Calculated properties

| formula | space group | system | method | remark | specific surface energy [J/m²] |
|---|---|---|---|---|---|
| tetragonal magnesium cadmium zinc telluride (MgCdZn2Te4) | No. 121 | (001)-oriented surface | r2SCAN+rVV10 | - | 0.5 |
| tetragonal lithium manganese(III,IV) oxide | - | (110)-oriented surface | DFT (r2SCAN) | perhaps lowered by a distortion | 0.7 |
| B27-titanium monoboride | - | (201)-oriented surface | DFT (r2SCAN) | - | 3.3 |
| orthorhombic iridium germanide (IrGe) | No. 62 | (101)-oriented surface | DFT (r2SCAN) | - | 1.8 |
| orthorhombic hafnium sulfide (Hf3S4) | No. 65 | (201)-oriented surface | DFT (r2SCAN) | - | 0.4 |
| tetragonal copper iron gallium telluride (CuFe2GaTe4) | No. 121 | (110)-oriented surface | r2SCAN+rVV10 | - | 0.5 |
| monoclinic Cd5OS4 | No. 4 | (101)-oriented surface | r2SCAN+rVV10 | - | 0.6 |
| cubic Fe-Cd compound Fe2Cd | No. 227 | (211)-oriented surface | DFT (r2SCAN) | - | 1.5 |
| hexagonal Nb-Co-Ga compound Nb2Co3Ga | No. 194 | (0001)-oriented surface | DFT (r2SCAN) | - | 2.4 |
| tetragonal Co2La2O3Te2 | No. 139 | (103)-oriented surface | DFT (r2SCAN) | - | 0.6 |
| triclinic phosphorus(V) sulfide | No. 2 | (1-11)-oriented surface | r2SCAN+D4 | - | 0.1 |
| tetragonal titanium palladium phosphide (Ti5Pd4P4) | No. 87 | (110)-oriented surface | DFT (r2SCAN) | - | 1.5 |
| tetragonal Re-Be compound Re2Be | No. 140 | (310)-oriented surface | DFT (r2SCAN) | - | 3.8 |
| Ti4GeN3 | P63/mmc | (20-23) surface | DFT (r2SCAN) | - | 1.9 |
| trigonal Mn-Fe-Ga compound MnFe4Ga | No. 164 | (11-20)-oriented surface | DFT (r2SCAN) | - | 2.1 |
| A15 triniobium germanide | - | (211)-oriented surface | DFT (r2SCAN) | - | 2.0 |